InBN2 (P3m1) / r2SCAN / average volume per atom: 10.6 Å3/atom
rhombohedral As2Cu4Sr (No. 166) / AM05 / calculated VBM–CBM gap: 0.00 eV